orthorhombic Ca2CdSb2 (110) (Pnma, No. 62), 7.7 Å film by BEEF-vdW → ionization potential 4.14 eV
trigonal Ag2HfCl6 (P-31m, No. 162), 2D sheet, 2 layers by mTASK → ionization potential 7.01 eV
trigonal ordered Mg0.5Cd0.5S0.5Se0.5 (11-20) (P3m1, No. 156), 4.2 Å film by HSE06 → ionization potential 6.94 eV
CdI2-type SiS2, 2D sheet, 3 layers by HISS → ionization potential 7.41 eV
monoclinic ordered Sn0.5Ge0.5Se0.5Te0.5 (010) (Cc, No. 9), 8.4 Å film by HISS → ionization potential 5.08 eV
monoclinic Li2CaBr4 (110) (C2/m, No. 12), 4.0 Å film by HSE06 → ionization potential 7.65 eV
monoclinic ordered In0.5Ga0.5Se0.75Te0.25 (Pm, No. 6), 2D sheet, 3 layers by rVV10 (remark: doubtful) → ionization potential 5.57 eV
W2S3Se (P21/m), sheet, 1 layer by rev-vdW-DF2 (remark: doubtful) → ionization potential 5.94 eV
tetragonal BaLa2O2 (101) (I4/mmm, No. 139), 4.1 Å film by HSE06 (remark: doubtful: this k-mesh is coarse for a metal) → ionization potential 2.21 eV
Sb2Te3, sheet by r²SCAN → ionization potential 5.11 eV
rhombohedral ordered Mg0.4Zn0.6S0.8Te0.2 (11-20) (R3m, No. 160), 5.9 Å film by HSE12+SOC → ionization potential 6.30 eV
triclinic Mo2RuTe4 (100) (P-1, No. 2), 13.8 Å film by LAK → ionization potential 4.62 eV
monoclinic AgZnGaS3 (010) (Cm, No. 8), 9.5 Å film by HISS → ionization potential 6.94 eV
monoclinic ordered Sc2S2.5Se0.5 (010) (C2/m, No. 12), 3.7 Å film by HSE06 → ionization potential 6.72 eV
tetragonal ordered Si0.5Ge0.5 (001) (P4_122, No. 91), 9.7 Å film, hydrogen-capped by r²SCAN → ionization potential 5.07 eV
BaZrN2, film with its surfaces parallel to the (100) planes, about 10 Å thick by vdW-DF3-opt2 → ionization potential 2.98 eV